AlGaNb<sub>2</sub>O<sub>8</sub> [Cm, monoclinic] / r2SCAN / average distance from the Nb site to its first coordination shell: 1.932 Å
KP<sub>3</sub> [I4/mcm, tetragonal], at the lattice parameters of RbP<sub>3</sub> / HSE06 / computed direct gap E<sub>g</sub>,dir: 2.005 eV